Formula  Space group  Case  Functional  Result
tetragonal Cr₃Mn₄  I4/mmm  -  PBEsol  density of states within about 0.2 eV of the Fermi level 1.318 states/eV per atom; shear modulus (Hill average) 131.4 GPa; Young's modulus (Hill average) 343.0 GPa; elastic constant C11 500.7 GPa; elastic constant C12 191.0 GPa; elastic constant C13 197.8 GPa
orthorhombic BaGa₂Ge₂  Cmcm  (100) surface plane, 8.8 Å thin film  r2SCAN  density of states within about 0.2 eV of the Fermi level 0.270 states/eV per atom